[r2SCAN+rVV10] In2NiF4 (space group I4/mmm) (remark: not the ground state; doubtful: it includes the strain energy of another functional's geometry): formation energy from the elements = -1.94 eV atom⁻¹
[PBEsol] InGaTe2H2 (space group Pmm2): density = 6.468 g/cm³, mean distance to the closest neighbouring atom = 2.265 Å, unit-cell parameter a = 3.213 Å, cell parameter along the b axis = 4.220 Å, c = 8.364 Å, ⟨d⟩ from the In site to its 2 NNs = 1.901 Å
[rSCAN] HfNb2N3 (space group P-3m1): N(E) within ~0.2 eV of E_F = 0.407 states/eV per atom
[SevenNet-0 (machine-learned potential)] HfNb2GeO8 (space group Cm): wavenumber of the lowest-lying optical phonon at the Brillouin zone centre (negative if imaginary) = -86.87 cm^-1
[PET-OMat-S (machine-learned potential)] PtCoAl (space group P3m1): wavenumber of the lowest-lying optical phonon at the Brillouin zone centre (negative if imaginary) = 86.73 cm^-1
[GW (G₀W₀@PBE)] WSTe (space group P-3m1), (0001) in-plane biaxial strain of -1.5%: computed band-gap energy = 0.78 eV
[LDA] InAlN2 (space group P3m1): wavenumber of the lowest-lying optical phonon at the Brillouin zone centre (negative if imaginary) = 146.5 cm^-1
[MACE-MPA-0 (machine-learned potential)] Zr3CN2 (space group I4/mmm): formation energy from the elements = -1.52 eV atom⁻¹